Q: What does HSE06 hybrid DFT give for the Al_Mg defect in MgB2C2 (#64) (site 8d at 0.15 0 0)?
A: The transition level below conduction band (+1/0) is 0.05 eV.

Q: What does HSE06 hybrid DFT give for a (001) slab of rubidium copper trichloride (RbCuCl3) (#15) (Cl termination above Cu, from the bulk band edges)?
A: The electron affinity is 5.69 eV.

Q: What does r2SCAN meta-GGA give for the (110) surface of Ba3Ge5 (Cmcm) (ending in Ge over Ge and 2 Ba)?
A: The outer atoms move out from slab middle (Ge) is 0.07 Å.

Task: estimate the HSE06 hybrid DFT result for Mn3Na2Cl8 (10-11) (#166) (Na termination above 2 Cl, from the bulk band edges).
Answer: ionization energy 7.12 eV

Q: What does r2SCAN meta-GGA give for Cd2Au4Ce (100) (#139) (half a layer of CeCd2 termination above 2 Au)?
A: The outer atoms move out from slab middle (Ce) is -0.45 Å and the outer atoms move out from slab middle (Cd) is -0.32 Å.

Q: What does r2SCAN meta-GGA give for CoCu2Ba2O2S2 (105) (#139) (half a layer of O termination above Cu, from the bulk band edges)?
A: The electron affinity is 2.65 eV.

Task: estimate the DD-RSH-CAM result for the V_Mg defect in Ga2MgGeN4 (#121).
Answer: transition level above valence band (-1/-2) 2.42 eV and transition level below conduction band (-1/-2) 1.53 eV

Task: estimate the r2SCAN meta-GGA result for Sc5Si3 (10-11) (#193) (half a layer of Sc termination above Si, Sc, ScSi, Sc, Si and 2 Sc).
Answer: tensile surface stress averaged over directions 1.1 N/m